According to r2SCAN, FrSb(PO₄)₂ (P3̄) has an atomic volume of 16.2 Å^3/atom.

At the r2SCAN level, LaNiBC (P4/nmm) shows a mean ε2 over 800–2500 nm (interband only, no Drude term) of 22.

According to r2SCAN, WPd₁₂Al₃ (P4/mmm) has a W 5d PDOS at E_F (states/eV/W atom) of 0.97, a Pd 4d PDOS at E_F (states/eV/Pd atom) of 0.39 and an Al 3p PDOS at E_F (states/eV/Al atom) of 0.18.

At the r²SCAN+U level, Rb₂AgPu₃O₁₂ (R3̄m) shows a modulus of the Pu atomic spin moment with SO coupling of 1.01 μB and a total spin magnetic moment with spin-orbit coupling of 0.97 μB per formula unit.

At the r2SCAN level, TaNb₆Ge (R3̄m) shows an energy width ΔE of the hyperbolic window of 0.00 eV and a mean ε2 over 800–2500 nm (interband only, no Drude term) of 66.

At the HSE06 level, CsMoF₅ (C2/c) shows a calculated E_g of 2.79 eV.

At the r²SCAN+rVV10 level, C11H11ClN2Sn (P-1) shows an atomic volume of 10.7 Å^3/atom.

At the r2SCAN level, Ba2In2Sn7 (C2/m) shows a closest Sn–Sn contact distance of 2.84 Å, a d_NN(In–Sn) of 3.13 Å and a d_NN(Ba–Sn) of 3.51 Å.

According to r2SCAN, YVFe10Co (Imm2) has an atomic volume of 13.2 Å^3/atom.

At the r2SCAN level, Pt₈ZnAl₂ (C2/m) shows a main component V_zz of the EFG tensor at Zn of -4.66 ×10²¹ V/m², an EFG asymmetry (Zn) of 0.02, a magnitude of the Zn quadrupole coupling constant of 13.8 MHz, a highest nuclear quadrupole resonance frequency of zinc of 4.13 MHz, a main component V_zz of the EFG tensor at Al of -1.53 ×10²¹ V/m² and an EFG asymmetry (Al) of 0.17.

According to r²SCAN+rVV10, the 121Sb Mössbauer spectrum of La10NiSb5 (Pmc21) has a ⟨δ⟩ relative to InSb of 1.36 mm/s.

According to r2SCAN, LaCuAl₂ (Cmcm) has an energy width ΔE of the hyperbolic window of 0.00 eV and a mean ε2 over 800–2500 nm (interband only, no Drude term) of 26.

According to r2SCAN, La₁₁In₆Ge₄ (I4/mmm) has a La 5d PDOS at E_F (states/eV/La atom) of 0.66, a La 4f PDOS at E_F (states/eV/La atom) of 0.063, an In 5s PDOS at E_F (states/eV/In atom) of 0.025, an In 5p PDOS at E_F (states/eV/In atom) of 0.59, a Ge 4s PDOS at E_F (states/eV/Ge atom) of 0.009 and a Ge 4p PDOS at E_F (states/eV/Ge atom) of 0.22.

At the r2SCAN level, KNaAgF6 (C2) shows a main component V_zz of the EFG tensor at K of -1.07 ×10²¹ V/m², an EFG asymmetry (K) of 0.61, a magnitude of the K quadrupole coupling constant of 1.56 MHz, a highest nuclear quadrupole resonance frequency of potassium of 0.829 MHz, a main component V_zz of the EFG tensor at Na of 0.86 ×10²¹ V/m² and an EFG asymmetry (Na) of 0.30.

According to r²SCAN+rVV10, C₁₅H₁₄O₂ (P1̄) has a ratio of bulk modulus to shear modulus of 2.07, a longitudinal elastic wave velocity (v_l) of 3.74 km/s, a S-wave velocity V_S of 2.03 km/s, a mean sound speed of 2.27 km/s, a Debye characteristic temperature of 326 K and a κ_ph,min of 1.0 W m⁻¹ K⁻¹.

According to r2SCAN, Na2GdF6 (P321) has a Gd 5d PDOS per atom integrated over occupied states of 0.9, an occupied Gd 5d band center relative to the valence band maximum of -2.30 eV, a Gd 4f PDOS per atom integrated over occupied states of 7.0, an occupied Gd 4f band center relative to the valence band maximum of -0.60 eV, a F 2p PDOS per atom integrated over occupied states of 5.5 and an occupied F 2p band center relative to the valence band maximum of -1.42 eV.

According to r²SCAN+U, ZnCoP₂O₇ (P2₁/c) has a magnitude of the Co quadrupole coupling constant of 88.6 MHz and a highest nuclear quadrupole resonance frequency of cobalt of 18.3 MHz.

According to r2SCAN, Sc8RhPd2 (C2/m) has a Drude plasma frequency of 1.69 eV, a root mean square (RMS) electron velocity on the Fermi surface of 1.59 ×10⁵ m/s, a resistivity–mean free path product (ρλ) of 30.1 ×10⁻¹⁶ Ω m², a min. plasma freq. of 1.36 eV, an ω_p,max of 1.99 eV and a product of resistivity and electron mean free path along the most favourable axis of 22.7 ×10⁻¹⁶ Ω m².

At the r2SCAN level, Sm3CuSnS7 (P63) shows a ratio of bulk modulus to shear modulus of 2.16, a longitudinal elastic wave velocity (v_l) of 4.30 km/s, a S-wave velocity V_S of 2.30 km/s, a mean sound speed of 2.57 km/s, a Debye characteristic temperature of 272 K and a κ_ph,min of 0.63 W m⁻¹ K⁻¹.

According to r²SCAN+rVV10 shifted to the HSE06 gap, C₁₂H₁₆N₂O₄ (P1̄) has a calculated blueshift of the absorption onset from the bandgap of 0.08 eV, a direct absorption onset at α = 10 μm⁻¹ of 2.73 eV, a linear absorption coefficient (direct transitions, 589 nm) of 0.00 per μm and an ideal PCE at 0.5 μm absorber thickness (direct transitions only) of 8.1 %.

At the r2SCAN level, SrSbO2F (P21/m) shows an average partial charge on strontium by Bader partitioning of 1.68 e, an average partial charge on antimony by Bader partitioning of 1.89 e, an average partial charge on oxygen by Bader partitioning of -1.35 e and an average partial charge on fluorine by Bader partitioning of -0.87 e.

According to r²SCAN shifted to the HSE06 gap, HgPdP₂O₇ (C2/c) has a direct absorption onset at α = 1 μm⁻¹ of 3.70 eV, a calculated blueshift of the absorption onset from the bandgap of 0.28 eV, a direct absorption onset at α = 10 μm⁻¹ of 5.38 eV, a linear absorption coefficient (direct transitions, 589 nm) of 0.00 per μm and an ideal PCE at 0.5 μm absorber thickness (direct transitions only) of 0.6 %.

At the r2SCAN level, LaOs₄Sb₁₂ (Im3̄) shows a shear modulus of 62.2 GPa, an elastic modulus (E) of 157 GPa, a Poisson ratio (ν) of 0.26, a mass density of 9.54 g/cm^3, a hydrostatic bulk modulus of 110 GPa and a universal elastic anisotropy index of 0.38.

At the r2SCAN level, BaBiO(AsO₄) (C2/m) shows a m_e* (DOS) of 0.99 m_e, an effective density of states in the conduction band at 300 K of 2.5e+19 cm^-3, an energy difference between the first and second conduction bands of 0.31 eV, a m_h* of 2.3 m_e, a hole DOS effective mass of 3.6 m_e and a hole effective density of states (Nv) at 300 K of 1.7e+20 cm^-3.